DFT results

When a free-standing (211) film of 3 cation layers cut from antipolar orthorhombic (Pbca) Hf0.5Zr0.5O2 (indexed on a 10.0 × 5.2 × 5.1 Å cell, Hf and Zr in alternate planes, bare) is calculated with r2SCAN+rVV10 (remark: this method missed its lab check), the relative change in interlayer spacing from the bulk value for cation layers 1 and 2 (layer 1 at the surface, mean of the two faces) is 0.5 %.
We ran r2SCAN+rVV10 on an unsupported (110) nanosheet comprising 5 cationic layers of t-ZrO$_{2}$ (P42/nmc) (indexed with a = 3.6 Å, b = 3.6 Å, c = 5.2 Å, no adsorbates, symmetry imposed) (remark: this method missed its lab check; keeps its phase only while its symmetry is held) and found that its relative change in interlayer spacing from the bulk value for cation layers 1 and 2 (layer 1 at the surface, mean of the two faces) is 2.3 % and its relative change in interlayer spacing from the bulk value for cation layers 2 and 3 (layer 1 at the surface, mean of the two faces) is 1.2 %.
We ran r2SCAN+rVV10 on a free-standing (010) film of 6 cation layers cut from polar orthorhombic (Pca21) HfO2 (polar axis c, at -1.5% biaxial strain, bare) (remark: this method missed its lab check) and found that its relative change in interlayer spacing from the bulk value for cation layers 1 and 2 (layer 1 at the surface, mean of the two faces) is 10.4 %, its relative change in interlayer spacing from the bulk value for cation layers 2 and 3 (layer 1 at the surface, mean of the two faces) is -0.3 % and its relative change in interlayer spacing from the bulk value for cation layers 3 and 4 (layer 1 at the surface, mean of the two faces) is 0.2 %.